NbNi5 (C2/m)
functional: r2SCAN meta-GGA
crystal density: 9.293 g/cm^3
nearest-neighbor distance averaged over all atoms: 2.488 angstrom
lattice constant a: 8.067 angstrom
unit-cell edge length b: 3.551 angstrom
unit-cell edge length c: 5.101 angstrom
conventional-cell β: 109.1 deg

Hg3Se2Te (P31m)
functional: r2SCAN meta-GGA
crystal density: 7.763 g/cm^3
nearest-neighbor distance averaged over all atoms: 2.709 angstrom
lattice constant a: 7.737 angstrom
unit-cell edge length c: 7.322 angstrom
avg. NN distance at the Hg site (4 neighbors): 2.740 angstrom